Computed values

With r2SCAN+rVV10, we obtain for Mg3O2S [Cmcm] a formation energy per atom of -2.50 eV/atom.
With r2SCAN+rVV10, we obtain for CuAl2SbO6 [Pna21] a formation energy per atom of -2.19 eV/atom.
With r2SCAN+U, we obtain for the copper tin oxide Cu6SnO8 [Fm-3m] a formation energy per atom of -0.99 eV/atom.
With r2SCAN+rVV10, we obtain for NiSb2Te5 [P3] a formation energy per atom of -0.12 eV/atom.
With r2SCAN+U, we obtain for Fe3RhO6 [R3] a formation energy per atom of -1.50 eV/atom.
Calculations on the potassium strontium arsenide KSrAs [P4/nmm] with r2SCAN meta-GGA yield a formation energy per atom of -0.96 eV/atom.
With r2SCAN meta-GGA, we obtain for the silver zinc aluminum oxide AgZnAlO3 [C2/m] a formation energy per atom of -1.93 eV/atom.
Calculations on MgZr2CN2 [R3m] with r2SCAN meta-GGA yield a formation energy per atom of -1.30 eV/atom.
Calculations on the lanthanum tungsten arsenide LaW2As5 [P21/c] with r2SCAN+rVV10 yield a formation energy per atom of -0.45 eV/atom.
Calculations on the cobalt manganese selenide Co4MnSe8 [F-43m] with r2SCAN meta-GGA yield a formation energy per atom of -0.39 eV/atom.
Calculations on AgGeSiTe4 [P2/c] with r2SCAN+rVV10 yield a formation energy per atom of -0.06 eV/atom.
With r2SCAN meta-GGA, we obtain for the cobalt germanide Co9Ge [R32] a formation energy per atom of 0.08 eV/atom.
Calculations on the titanium tungsten nitride TiWN2 [Pc] with r2SCAN meta-GGA yield a formation energy per atom of -1.19 eV/atom.
With r2SCAN meta-GGA, we obtain for the iron aluminum silicide FeAlSi2 [Cmcm] a formation energy per atom of -0.16 eV/atom.
With r2SCAN meta-GGA, we obtain for the strontium tantalum phosphide Sr2TaP2 [P-421m] a formation energy per atom of -0.95 eV/atom.
With r2SCAN meta-GGA, we obtain for HfWO4 [P21/c] a formation energy per atom of -2.91 eV/atom.
With r2SCAN+rVV10, we obtain for the yttrium platinum titanium telluride YPtTiTe5 [Pmmn] a formation energy per atom of -0.84 eV/atom.
With r2SCAN meta-GGA, we obtain for the neodymium europium vanadium selenide Nd2EuVSe6 [P-3m1] a formation energy per atom of -1.64 eV/atom.
With r2SCAN meta-GGA, we obtain for intermetallic Fe6Pd [Cmmm] a formation energy per atom of -0.03 eV/atom.
Calculations on the indium aluminum niobium selenide InAlNbSe5 [P1] with r2SCAN+rVV10 yield a formation energy per atom of -0.83 eV/atom.
Calculations on the actinium vanadium oxide AcVO3 [Imma] with r2SCAN+U yield a formation energy per atom of -3.27 eV/atom.
With r2SCAN meta-GGA, we obtain for Cu2MnAl-type Ti2MnAl a formation energy per atom of -0.25 eV/atom.
Calculations on Zn2Ge5(NH2)4S10 [I-4] with HSE06 hybrid DFT yield a formation energy per atom of -0.40 eV/atom.
Calculations on intermetallic CoCuGa3 [P3m1] with r2SCAN meta-GGA yield a formation energy per atom of -0.19 eV/atom.
With r2SCAN+rVV10, we obtain for the tantalum palladium selenide TaPd2Se4 [Pnma] a formation energy per atom of -0.63 eV/atom.
With r2SCAN meta-GGA, we obtain for Zn2ZrGeN4 [Pc] a formation energy per atom of -0.67 eV/atom.
Calculations on Mn2VO5 [C2/c] with HSE06 hybrid DFT yield a formation energy per atom of -2.17 eV/atom.
With r2SCAN+rVV10, we obtain for MgZrAs2Se6 [R3] a formation energy per atom of -0.72 eV/atom.
Calculations on (NH4)2Rb3Al4TaF22 [P1] with HSE06 hybrid DFT yield a formation energy per atom of -2.75 eV/atom.
With r2SCAN+rVV10, we obtain for CuP [P21/c] (no spin) a formation energy per atom of -0.02 eV/atom.
With r2SCAN meta-GGA, we obtain for the zinc manganese sulfide ZnMn2S3 [Cmc21] a formation energy per atom of -1.06 eV/atom.
With r2SCAN meta-GGA, we obtain for the silver oxide Ag2O3 [Fdd2] a formation energy per atom of -0.04 eV/atom. Measurements on Ag2O3 (Fdd2) find a formation enthalpy of 33.9 kJ/mol (298 K).